DFT results

We ran r2SCAN+rVV10 on a free-standing (010) slab of polar orthorhombic (Pca21) Hf₀.₅Zr₀.₅O₂ with 6 cation layers (c-axis polarization, alternating hafnium and zirconium planes, H₂O uptake of 4 per 27 Å² per side) (remark: this method missed its lab check) and found that its surface energy σ (mean of both faces, relative to the crystal and free H2O at 0 K) is -1.0 J m-2 and its mean H₂O uptake energy per molecule, relative to the adsorbate-free film (negative if downhill) is -1.317 eV.

We ran DFT-PBEsol on fcc Cu Σ9 (221)[1-10] symmetrical tilt grain boundary with Mg impurity (0.77 nm² per solute atom) (remark: only its sign in r2SCAN was checked against measurements) and found that its Rice-Wang change in work of separation per solute atom, solute left in its as-cleaved position (negative if embrittling) is -0.24 eV.

When the reaction O-H* + RuO4 → O-RuO3(OH)* at a full inhibitor layer of butyltrihydroxysilane (bound by Si(nBu)(OH)3 + H* → SiC4H11O2* + H2O; 2.8 per nm²) on OH-terminated amorphous SiO₂ (4.1 OH nm⁻²) (supercell area 1.45 nm², p_gas = 10 Pa) is calculated with transition-state theory on HSE06-D3(BJ)//r2SCAN+rVV10 (remark: not checked against measurements; one patch of a glass that a learned potential made; the slab has a lower form; with estimated vibrations), the log10 of the surface reaction rate constant relative to the adsorbed state, k in s⁻¹, T = 250 °C is -3.7.

We ran HSE06-D3(BJ)//r2SCAN+rVV10 with a CCSD(T) cluster correction on the reaction SiH3(g) + H* → SiH4(g) (abstraction by a radical) at a surface C atom on SiC (4H polytype, (000-1) face, H-covered) (A_cell = 0.98 nm²) (remark: not checked against measurements) and found that its energy of adsorption of the unreacted species (exothermic taken as negative) is -0.22 eV, its E_rxn (non-interacting reactants to non-interacting products) is 0.43 eV, its reaction energy from isolated reactants to adsorbed products (before desorption) is 0.25 eV and its energy cost of releasing the product molecule from the surface into the gas phase is 0.18 eV.

When Ru(EtCp)2 adsorbed on bare monoclinic HfO2(-111) (associative (non-dissociative) adsorption at 0.76 nm⁻²) is calculated with RPBE-D3//r2SCAN+rVV10 (remark: not checked against measurements), the adsorption energy E_ads (negative = exothermic) is -1.00 eV.

We ran rev-vdW-DF2 on an adlayer of EtCp on Ru(10-11) (0.93 nm² cell) and found that its work function Φ at 1.1 nm⁻² is 3.94 eV, its average Bader charge per adsorbate at a coverage of 1.1 nm⁻² is -0.52 e, its work function Φ at 2.2 nm⁻² is 3.72 eV, its average Bader charge per adsorbate at a coverage of 2.2 nm⁻² is -0.65 e, its work function Φ at 3.2 nm⁻² is 3.41 eV and its average Bader charge per adsorbate at a coverage of 3.2 nm⁻² is -0.69 e.

When the etch step (*Ge)2GeF2 + HF(g) + H2O(g) → (*Ge)GeF3 + *GeH + H2O(g) (HF breaking the Ge-Ge back bond, with H2O as the proton's relay; once the site has reacted with 1 HF) on (2×1)-reconstructed Ge(100) surface with each dimer atom capped by a single H (A_cell = 1.28 nm²) is calculated with rev-vdW-DF2//r2SCAN+rVV10 (remark: r2SCAN+rVV10 missed its lab check on barriers; a lower path may exist), the activation energy from the adsorbed state is 1.57 eV, the ΔE‡ measured from the separated reactants is 0.64 eV and the E(TS) − E(adsorbed products) is 0.98 eV.

We ran transition-state theory on r2SCAN+rVV10 (no better than guessing on published processes) on the initial uptake of tetrakis(dimethylamido)hafnium after the inhibitor 3-hexyne (100 Pa; a layer with a one-molecule gap in each cell wherever it stays) on bare W(110) versus methylated amorphous SiO2 (a model of SiOCH), with 2.8 Si-CH3 and 1.4 OH per nm² (precursor at 10 Pa) (remark: this method missed its lab check on sticking probabilities; first steps on ideal surfaces, not a film's selectivity; one patch of a glass that a learned potential made; the slab may have a lower form; this approach missed its lab check on selectivity; uptake on SiOCH may be too high; uptake on W(110) is rough) and found that its log10 of the uptake selectivity for W(110) over SiOCH (ratio of rates) at 150 °C is -7.4, its log10 of the uptake selectivity for W(110) over SiOCH (ratio of rates) at 250 °C is -8.1 and its log10 of the uptake selectivity for W(110) over SiOCH (ratio of rates) at 350 °C is -8.4.

When an In atom (neighbours O at 2.04, 2.04, 2.08 and 2.08 Å; nearest metal Zn at 3.22 Å; 2.37 Å from the defect) at an O vacancy (charge +2; the missing O was bonded to 4 In; nearest metals In at 2.2 Å, In at 2.4 Å, In at 2.4 Å, In at 2.4 Å and Zn at 3.6 Å) in amorphous oxide with a metal composition of In:Ga:Zn = 5:1:3 is calculated with HSE06 on r2SCAN geometries (remark: such values missed their lab check, which had only other elements; a learned potential made the glass), the ¹¹⁵In quadrupolar coupling constant C_Q is 245 MHz and the EFG tensor asymmetry is 0.58.

We ran r2SCAN+rVV10 on monoclinic HfO₂, space group P21/c, with Ti substituted on 6.25% of the cation sublattice (epitaxial constraint: polar phase (001), biaxial strain +3%, orientation of lowest energy for this phase, 1 SQS, Hf₃₀Ti₂O₆₄) (remark: not checked against measurements) and found that its orientationally averaged static dielectric constant, clamped cell is 19.0, its out-of-plane static dielectric constant at constant strain, long and twofold axes lying in the film plane is 21.4, its tr(ε∞)/3 is 4.68, its lowest principal static κ at fixed strain is 15.6, its middle principal static relative permittivity at fixed strain is 19.7 and its highest principal static k value at fixed strain is 21.6.

We ran r2SCAN+rVV10 on NaCl-type Ga₀.₇₅Sc₀.₂₅N with Al substituting 25% of the cations (zero pressure, one Ga₂₄Sc₁₂Al₁₂N₄₈ SQS) and found that its lattice constant a is 4.251 Å.

When the reaction HI* + O* → OH* + I* on Si-terminated Mo3Si(110) is calculated with harmonic transition-state theory on RPBE//rev-vdW-DF2, the log10 of the forward rate constant in site⁻¹ s⁻¹ at 200 °C and unit coverages is 12.5, the log10 of the forward rate constant in site⁻¹ s⁻¹ at 300 °C and unit coverages is 12.5, the log10 of the forward rate constant in site⁻¹ s⁻¹ at 400 °C and unit coverages is 12.5 and the log10 of the site-normalized backward rate constant in s⁻¹ at unit coverages, 300 °C is 2.1.